* monoclinic CoPdAs4 in P2/m: r2SCAN density 7.55 g/cm³, energy above competing phases 17 meV/atom, cohesive energy 3.67 eV/atom, states at Fermi level 0.21 per eV per atom
* hexagonal Hf2TaMn3 in P63/mmc: PBEsol density 12.90 g/cm³, energy above competing phases 24 meV/atom, states at Fermi level 0.83 per eV per atom
* alpha′-Ga2S3 in Cc: r2SCAN density 3.56 g/cm³, energy above competing phases -32 meV/atom, cohesive energy 3.72 eV/atom [experimental value: density 3.65 g/cm³ (298 K), cohesive energy 3.92 eV per atom (heats of formation)]
* tetragonal TaNi4P2 in P42/mnm: r2SCAN+rVV10 density 9.93 g/cm³, energy above competing phases 0 meV/atom, cohesive energy 5.63 eV/atom, states at Fermi level 0.61 per eV per atom
* Ga3O3(PO4) in R3m: r2SCAN+rVV10 density 4.85 g/cm³, energy above competing phases -7 meV/atom, cohesive energy 5.23 eV/atom [experimental value: density 4.807 g/cm³ (single crystal, 293 K, X-ray density, single-crystal XRD)]
* orthorhombic InAsSe in Pnma: r2SCAN+rVV10 density 5.55 g/cm³, energy above competing phases 42 meV/atom, cohesive energy 3.21 eV/atom
* trigonal K3ScNb2O8 in P-3m1: r2SCAN density 3.46 g/cm³, energy above competing phases 40 meV/atom, cohesive energy 5.83 eV/atom
* orthorhombic Li2Co(CO3)2 in Fdd2: r2SCAN+U density 2.69 g/cm³, energy above competing phases 42 meV/atom